DFT results

HfTi3Br10I2 (Cm, no. 8) / SevenNet-0 (machine-learned potential) (remark: doubtful: it includes the strain energy of another functional's geometry) / enthalpy of mixing ΔH_mix from the Amm2 end members Ti2Br5I and Hf2Br5I -18.94 meV per atom